monoclinic Al₄Co₃Cu (space group P2/m, #10), uniaxial [001] strain of +3.6%, laterally clamped / LAK / density of states within about 0.2 eV of the Fermi energy 0.478 states/eV per atom